CsCl-type TiRu | PBEsol+DMFT | largest screened d-shell local moment in the paramagnetic phase 0.007 μB | maximum short-time (τ = 0) d-shell moment 1.559 μB | quasiparticle mass enhancement 1.114
C₁₂H₁₀CuN₁₂ [P1̄], +1.5% biaxial strain parallel to (001), zero out-of-plane strain | PBEsol+DMFT | largest screened d-shell local moment in the paramagnetic phase 0.719 μB | maximum short-time (τ = 0) d-shell moment 0.875 μB
PtPd₂NiGe₄ [Pm] | PBEsol+DMFT | largest screened d-shell local moment in the paramagnetic phase 0.047 μB | maximum short-time (τ = 0) d-shell moment 0.989 μB | quasiparticle mass enhancement 1.069
Cr₄VN₃ [P6₃/mmc] | PBEsol+DMFT | largest screened d-shell local moment in the paramagnetic phase 2.725 μB | maximum short-time (τ = 0) d-shell moment 3.001 μB
CrW₃C₂N₂ [P3m1] | PBEsol+DMFT | largest screened d-shell local moment in the paramagnetic phase 0.187 μB | maximum short-time (τ = 0) d-shell moment 1.924 μB | quasiparticle mass enhancement 1.108
MnPtP [P4/nmm] | PBEsol+DMFT | largest screened d-shell local moment in the paramagnetic phase 2.657 μB | maximum short-time (τ = 0) d-shell moment 3.029 μB
copper iron sulfide (CuFeS₂) [I4̄], +4.5% axial strain along [001] at fixed cross-section | PBEsol+DMFT | largest screened d-shell local moment in the paramagnetic phase 2.665 μB | maximum short-time (τ = 0) d-shell moment 2.938 μB
Ni₃Ag [Pmm2] | PBEsol+DMFT | largest screened d-shell local moment in the paramagnetic phase 0.415 μB | maximum short-time (τ = 0) d-shell moment 1.028 μB | quasiparticle mass enhancement 2.734